Calculated properties

Calculations on TcAs4 in P-1, no. 2 with HSE06 yield a negative of the reaction energy for O2 uptake of 3.94 eV per molecule and a first-step gravimetric O2 capacity of 15.1 %.
Calculations on WS2 (tungsten(IV) sulfide) in P-62c, no. 190 with r2SCAN+rVV10 yield a negative of the reaction energy for O2 uptake of 4.41 eV per molecule and a first-step gravimetric O2 capacity of 19.4 %.
Calculations on HgSe2S4 in C2, no. 5 with r2SCAN (remark: the crystal is unstable) yield a negative of the reaction energy for O2 uptake of 3.59 eV per molecule.
With r2SCAN+rVV10, we obtain for MoS4 (molybdenum tetrasulfide) in P1, no. 1 (remark: the crystal is unstable) a negative of the reaction energy for O2 uptake of 3.74 eV per molecule.
Calculations on α-copper indium selenide with r2SCAN+rVV10 yield a negative of the reaction energy for O2 uptake of 4.09 eV per molecule and a first-step gravimetric O2 capacity of 7.1 %.
With r2SCAN+rVV10, we obtain for MgLi2As2 in P31m, no. 157 (remark: the crystal is unstable) a negative of the reaction energy for O2 uptake of 10.91 eV per molecule.
With r2SCAN+rVV10, we obtain for NbCu3Te4 in P-42m, no. 111 (remark: the crystal is unstable) a negative of the reaction energy for O2 uptake of 7.54 eV per molecule.